DFT results

compound & symmetry & case & functional & remark & Fermi contact hyperfine constant of ⁷⁵As [MHz] & ⁷⁵As anisotropic hyperfine constant b (A∥ = a + 2b) [MHz] \\
\hline
zincblende gallium monoarsenide & F$\bar{4}$3m & point defect Na$_{\mathrm{Ga}}$, charge -1, spin 1/2, about C3v symmetry, nucleus: As with 3 Ga at 2.40 to 2.41 Å and 1 Na at 2.65 Å, 4.55 Å from the atom with the most spin, mean of 3 alike & HSE06 hybrid DFT & the isotropic part lacks core polarization; in a test radical the isotropic part was over 25% off the all-electron value & 8.65 & 5.58 \\